Simulation summary

| formula | symmetry | case | theory | formation enthalpy [eV atom⁻¹] |
|---|---|---|---|---|
| Hg2IBr3 | C2 | - | r2SCAN+rVV10 | -0.45 |
| Li2CoRhO4 | Pm | nonmagnetic calculation | r2SCAN+U | -1.56 |